Simulation summary

| crystal | space group | case | theory | remark | result |
|---|---|---|---|---|---|
| clean (-111) face of HfO2 in the monoclinic phase | - | surface O atom (bonded to 3 Hf, and to Si of the adsorbate; 0.5 Å below the adsorbate-free surface's top heavy atom) beside intact adsorbed SiH(NMe2)3, coverage 0.76 per nm² | r2SCAN+rVV10 | - | shortest bond length O-Hf 2.20 Å; longest bond length O-Hf 2.34 Å; bond length O-Si (to the adsorbate) 1.76 Å |
| amorphous SiO2 slab bearing 4.1 OH per square nanometer of surface | - | band of the C-C stretch of CH3 bonded to C (the lower in wavenumber of 2 such; 2 modes per cell) at the reacting site after the step O-H* + SiMe3(NEt2) → O-SiMe2(NEt2)* + CH4, 1.5 nm² cell | PBEsol | one small patch, and a learned potential made the glass; the product may have lower forms | mean length of the stretching bonds 1.520 Å |
| N in-diffusion at Si/Ti-terminated TiSi(210) | - | axes b < c < a, 1.0 N atoms/nm², from its most stable site up to 2.15 Å deep to that 2.15 to 4.3 Å deep | RPBE + harmonic transition-state theory on rescaled rev-vdW-DF2 geometries and vibrations | not checked against measurements | log10 of the rate constant in s⁻¹ (200 °C) -1.6; log10 of the rate constant in s⁻¹ (300 °C) 1.0; log10 of the rate constant in s⁻¹ (400 °C) 2.8 |
| the reaction BH2OC(CH3)(CHC(CH3)(O))* → BHOC(CH3)(CHC(CH3)(O))* + H* on Ru(10-15) | - | - | rev-vdW-DF2 | this method missed its lab check; a lower, chelated state may have been missed | activation barrier from the adsorbed reactant 0.08 eV |
| polar orthorhombic ZrO2 (space group Pca2₁) | - | (011) film at 0% biaxial strain, uniform polarization reversal with oxygen crossing the cation planes, through Pbcm | r2SCAN+rVV10 | not checked against measurements | switching barrier 132.3 meV per formula unit; spontaneous polarization (half the charge switched along c) 66.5 μC/cm²; spontaneous polarization (normal to the film) 46.9 μC/cm² |
| CH3OH* → CH2OH* + H* on acac-precovered Rh(111) (1.9 acac/nm²) | - | 1.57 nm² cell, acac: acetylacetonate | rev-vdW-DF2 | this method missed its lab check on clean surfaces' barriers; the barrier may be too high, as the path starts above the reactants' lowest state; any barrier to entering the layer is left out | energy of the transition state relative to the gas-phase reactant -0.18 eV |
| amorphous InZnO_x (In/Zn = 1/1) | - | O atom (bonded to 1 In and 2 Zn; 2.96 Å from the defect) at an O vacancy (charge +2; the missing O was bonded to 4 In; nearest metals In at 2.6 Å, In at 2.7 Å, In at 2.7 Å, In at 2.8 Å and Zn at 3.4 Å) | r2SCAN | such values missed their lab check; a learned potential made the glass; includes a lasting rearrangement of the glass; the sign means little, as η is near 1 | quadrupole coupling C_Q of ¹⁷O -3.33 MHz; field-gradient asymmetry η 0.92 |
| amorphous InGaZnO4 slab bearing 6.9 OH per square nanometer of surface | - | band of the O-H stretch of weakly hydrogen-bonded OH bonded to Ga (one mode per cell) at the reacting site before the step O-H* + WF6 → O-WF5* + HF, 1.2 nm² cell | PBEsol | one small patch, and a learned potential made the glass | mean length of the stretching bonds 0.985 Å |
| Si-I | - | (Bi_{Si}–Pt_{Si}) defect complex, net spin 1 μB at charge 0 and 0 μB at charge -1, in a metastable form at charge -1 | r2SCAN | the spin is unsure; such values missed their lab check | emission width at 0 K (hole capture at charge -1) 0.07 eV |
| 4H-SiC | P63mc | Pt on Si's site, 4H polytype, charge 0, spin 1, on the hexagonal site of Si, about Cs symmetry, nucleus: Pt with 4 C at 2.03 to 2.09 Å, part of the defect and with the most spin | DD-PBE0 on HSE06 geometries | transition-metal guests' couplings missed their lab check; the ground state is unsure; the orbital term is left out, and may be large | axial ¹⁹⁵Pt hyperfine coupling b (A∥ = a + 2b) -139 MHz |
| adsorbed CH2C(C)O → adsorbed CH2CC + adsorbed O on η2-CuAl(001) with Al/Cu termination, lattice axes labelled so that b < c < a | - | - | RPBE//rev-vdW-DF2 | not checked against measurements | reaction energy (each species adsorbed separately) 0.00 eV |
| amorphous 2:1:2 indium-gallium-zinc oxide | - | Zn atom (bonded to 4 O; 3.38 Å from the defect) at an O vacancy (charge +2; the missing O was bonded to 2 In and 1 Ga; nearest metals Ga at 2.0 Å, In at 2.4 Å, In at 2.4 Å, Zn at 3.1 Å and Ga at 3.3 Å) | LAK on r2SCAN geometries | such values missed their lab check; a learned potential made the glass | quadrupole coupling C_Q of ⁶⁷Zn -22.7 MHz |
| wurtzite AlN | P63mc | Na_{Al}, charge +2, spin 1, about C3v symmetry, nucleus: Al with 4 N at 1.87 to 1.91 Å, 3.25 Å from the atom with the most spin, mean of 3 alike | HSE06 | the ground state is unsure; may be spin-contaminated; the isotropic part lacks core polarization | isotropic ²⁷Al hyperfine coupling a 13.9 MHz; axial ²⁷Al hyperfine coupling b (A∥ = a + 2b) 0.62 MHz |
| otherwise adsorbate-free Ge(001)-(2×1) | - | reaction SH* → S* + H* (decomposition of an adsorbed fragment; the group's H moves to a surface Ge atom that is bonded to its site, and its S atom bonds to a surface Ge atom that is two bonds from its site) at neighbouring atoms of two dimers in one row (Ge-SH and Ge-H), 2.56 nm² cell | HSE06-D3(BJ)//r2SCAN+rVV10 | not checked against measurements | reaction energy (to the product, at the best site found) 0.00 eV |
| sapphire (Al2O3) | - | (C_{O}–Zr_{Al}) defect complex, in its lowest form at each charge | HSE06 | not checked against measurements | change in formation energy at a hydrostatic volume change of -1.5% (charge +1, Fermi level at the valence band top) 368 meV; change in formation energy at a hydrostatic volume change of +1.5% (charge +1, Fermi level at the valence band top) -360 meV; change in formation energy at -2% biaxial strain in the (001) plane (charge +1, Fermi level at the valence band top) 990 meV; change in formation energy at +2% biaxial strain in the (001) plane (charge +1, Fermi level at the valence band top) -748 meV; change in formation energy at -1% strain under uniaxial stress along [100] in the most favourable orientation (charge +1, Fermi level at the valence band top) 154 meV; change in formation energy at +1% strain under uniaxial stress along [100] in the most favourable orientation (charge +1, Fermi level at the valence band top) -156 meV |
| amorphous In-Zn oxide (In:Zn = 1:2) | - | Zn atom (bonded to 4 O at 1.92 to 2.00 Å) (the lower in coupling of 2 such), defect-free, quenched sample 3 | HSE06 on r2SCAN geometries | such values missed their lab check; a learned potential made the glass | quadrupole coupling C_Q of ⁶⁷Zn -20.8 MHz |